Computed values

O vacancy with added 2 H near the interface of SiO2 on Si(001) (model 3), 1.8 Å from interface 1 on the amorphous SiO2 side; HISS (remark: one site in one model; shallow levels aren't counted; its depth differs with its charge); stable charge across the gap of Si: 0.00 e